Computed values

| formula | symmetry | system | theory | remark | result | experiment |
|---|---|---|---|---|---|---|
| W₂Mo₃ | - | (100) slab, approx. thickness: 13 Å, orientation: {211} (parent cubic basis), substitution: Co for outermost Mo | DFT-PBEsol | - | electron work function 4.95 eV | - |
| SnSi3 | Fmm2 | (010) surface, 14.5 Å film, hydrogen-capped | DFT-PBEsol | - | valence band maximum below the vacuum level 4.36 eV | - |
| Ti₂PtNiSi₄ | Pm, no. 6 | - | DFT (r2SCAN) | doubtful: it includes the strain energy of another functional's geometry | formation energy from the elements -0.50 eV/atom | - |
| MgZnO₂(10-10) surface | R-3m, no. 166 | 3.5 Å thin film | DFT-PBE | doubtful: it includes the strain energy of another functional's geometry | surface energy γ 1.41 J/m2 | - |
| Sn₂SSe | Pmc2₁, no. 26 | ultrathin sheet, 3-layer slab | rev-vdW-DF2 | - | cleaving energy 0.48 J/m2 | - |
| PtPdSi | I-4m2, no. 119 | germanium atom occupying a silicon lattice site, 1 out of 8 | optB88-vdW | - | DOS within ~0.4 eV of EF 0.425 states/eV per atom | - |
| nickel disilicide(111) surface | Fm-3m, no. 225 | 9.3 Å thin film | DFT-PBE | - | electron work function 4.50 eV | NiSi2 (Fm-3m): work function = 5.03 eV |
| Cd₂ZnS₂Se(100) surface | I-4m2, no. 119 | 6.1 Å thin film | r²SCAN+D4 | - | valence band maximum below the vacuum level 5.83 eV | - |
| InGaSc₂N₄ | P3m1, no. 156 | carbon atom occupying a nitrogen lattice site (next to 3 In and 1 Sc), 1 out of 16 | AM05 | - | theoretical maximum gap around the Fermi energy 1.055 eV; theoretical E_gap (HOMO-LUMO) 0.000 eV | - |
| PtSnMoSe₆ | R3, no. 146 | ultrathin sheet, number of layers: 1 | r²SCAN+rVV10 | - | mh* (harmonic average over directions) 0.471 m_0 | - |
| Zr₂AlC MAX phase | - | neutral zirconium-site vacancy, 32-atom supercell | DFT (LDA) | - | DOS within ~0.4 eV of EF 0.532 states/eV per atom | - |
| Sb2Se2Te | R-3m | Bi substituting for Te, 1 in 7 | PBE+D3(BJ) | - | ΔE_sub 1.08 eV | - |